Computed values

Within r2SCAN-D4//ωB97X-D3(BJ), the gas-phase dissociation SnMe3(NHMe) → SnMe3 + NHMe (remark: not checked against measurements) is found to have a dissociation energy at 0 K of 2.69 eV. the gas-phase dissociation OsMe3 → OsMe2 + CH3 was studied in CCSD(T)//ωB97X-D3(BJ) (remark: not checked against measurements), where its dissociation energy at 0 K equals 2.57 eV. Within CCSD(T)//ωB97X-D3(BJ), HfCl(NH₂)(g) dissociating to HfCl(g) and NH₂(g) (remark: not checked against measurements; the spin-orbit correction may lower a closed shell slightly too much) is found to have a dissociation energy at 0 K of 4.57 eV. the reaction BCl₂(O₂CH)(g) → BCl(O₂CH)(g) + Cl(g) was studied in B2GP-PLYP-D3(BJ)//ωB97X-D3(BJ) (remark: not checked against measurements), where its dissociation energy at 0 K equals 4.38 eV. Within r2SCAN-D4//ωB97X-D3(BJ), the gas-phase dissociation RhOCl → RhO + Cl (remark: not checked against measurements) is found to have a dissociation energy at 0 K of 3.48 eV. Within ωB97M-V//ωB97X-D3(BJ), the reaction TaFCl₄(g) → TaFCl₃(g) + Cl(g) (remark: not checked against measurements) is found to have a dissociation energy at 0 K of 3.75 eV. Within r2SCAN-D4//ωB97X-D3(BJ), the gas-phase dissociation MnCp(NH2) → MnCp + NH2 (remark: not checked against measurements) is found to have a dissociation energy at 0 K of 3.08 eV. the gas-phase dissociation n-C3F7OCH3 → n-C3F7 + OCH3 (parent molecule: heptafluoropropyl methyl ether) was studied in r2SCAN-D4//ωB97X-D3(BJ) (remark: not checked against measurements), where its dissociation energy at 0 K equals 3.91 eV. Within B2GP-PLYP-D3(BJ)//ωB97X-D3(BJ), the gas-phase dissociation MoCl3(OEt) → MoCl2(OEt) + Cl (remark: not checked against measurements) is found to have a dissociation energy at 0 K of 3.47 eV. the gas-phase dissociation TiMeCl3 → TiCl3 + CH3 was studied in ωB97M-V//ωB97X-D3(BJ) (remark: not checked against measurements), where its dissociation energy at 0 K equals 2.11 eV. Within ωB97M-V//ωB97X-D3(BJ), the reaction MgO(g) → Mg(g) + O(g) (remark: not checked against measurements; spin-contaminated) is found to have a dissociation energy at 0 K of 2.10 eV. Within CCSD(T)//ωB97X-D3(BJ), the gas-phase dissociation BH2(NMe3) → BH(NMe3) + H (remark: not checked against measurements; a ground state's spin is unsure) is found to have a dissociation energy at 0 K of 4.06 eV. Within B2GP-PLYP-D3(BJ)//ωB97X-D3(BJ), the gas-phase dissociation Hf(MeCp)2Me → Hf(MeCp)Me + MeCp (remark: not checked against measurements) is found to have a dissociation energy at 0 K of 4.93 eV. the gas-phase dissociation GeCl3(NMe2) → GeCl3 + NMe2 was studied in PBE0-D3(BJ)//ωB97X-D3(BJ) (remark: not checked against measurements), where its dissociation energy at 0 K equals 2.91 eV. the reaction CrO₂I₂(g) → CrOI₂(g) + O(g) was studied in B2GP-PLYP-D3(BJ)//ωB97X-D3(BJ) (remark: not checked against measurements; the double hybrid and the other functionals disagree; spin-contaminated), where its dissociation energy at 0 K equals 6.18 eV. Within r2SCAN-D4//ωB97X-D3(BJ), the gas-phase dissociation tBuOH → (CH3)2COH + CH3 (parent molecule: tert-butanol) (remark: not checked against measurements) is found to have a dissociation energy at 0 K of 3.20 eV. the gas-phase dissociation GeCl2(NH3) → GeCl(NH3) + Cl was studied in ωB97M-V//ωB97X-D3(BJ) (remark: not checked against measurements), where its dissociation energy at 0 K equals 4.18 eV. the gas-phase dissociation VMe3 → VMe2 + CH3 was studied in CCSD(T)//ωB97X-D3(BJ) (remark: not checked against measurements), where its dissociation energy at 0 K equals 2.35 eV. the gas-phase dissociation Si(vinyl)F3 → SiF3 + C2H3 was studied in ωB97M-V//ωB97X-D3(BJ) (remark: not checked against measurements), where its dissociation energy at 0 K equals 4.69 eV. Within B2GP-PLYP-D3(BJ)//ωB97X-D3(BJ), the reaction BOF(g) → BO(g) + F(g) (remark: not checked against measurements) is found to have a dissociation energy at 0 K of 6.86 eV. the gas-phase dissociation ZnMe(OtBu) → ZnMe + OtBu was studied in r2SCAN-D4//ωB97X-D3(BJ) (remark: not checked against measurements), where its dissociation energy at 0 K equals 3.68 eV. Within B2GP-PLYP-D3(BJ)//ωB97X-D3(BJ), the reaction MoOFCl(g) → MoOF(g) + Cl(g) (remark: not checked against measurements) is found to have a dissociation energy at 0 K of 4.37 eV. Within r2SCAN-D4//ωB97X-D3(BJ), Cu(O₂CH)₂(g) dissociating to Cu(O₂CH)(g) and O₂CH(g) (remark: not checked against measurements) is found to have a dissociation energy at 0 K of 3.79 eV. the reaction SiF(OH)(g) → Si(OH)(g) + F(g) was studied in B2GP-PLYP-D3(BJ)//ωB97X-D3(BJ) (remark: not checked against measurements), where its dissociation energy at 0 K equals 6.47 eV.